{"compound": "U4Co4GaAl", "space_group": "No. 10", "method": "r2SCAN meta-GGA", "largest atomic moment [μB]": 0.70, "magnetisation [T]": 0.00, "size of the spin polarisation at Fermi level [%]": 0.00}
{"compound": "ScZn2Ga", "space_group": "No. 143", "method": "r2SCAN meta-GGA", "net magnetic moment [μB/atom]": 0.00}
{"compound": "TiTa2N3", "space_group": "No. 166", "method": "r2SCAN meta-GGA", "bulk modulus [GPa]": 337}
{"compound": "WMoO6", "space_group": "No. 14", "method": "r2SCAN+U", "calculated least direct gap [eV]": 2.08}
{"compound": "MoSiO5", "space_group": "P21", "method": "r2SCAN+rVV10", "density [g/cm³]": 3.79, "energy above competing phases [meV/atom]": 17, "cohesive energy [eV/atom]": 6.07}
{"compound": "ZrSnSiO6", "space_group": "No. 13", "method": "r2SCAN meta-GGA", "density [g/cm³]": 5.22, "energy above competing phases [meV/atom]": 46, "cohesive energy [eV/atom]": 6.27}
{"compound": "TlRuO3", "space_group": "No. 148", "method": "r2SCAN meta-GGA", "net magnetic moment [μB/atom]": 0.00}
{"compound": "Th2W2O7", "space_group": "No. 227", "method": "r2SCAN meta-GGA", "volume [Å³/atom]": 13.6}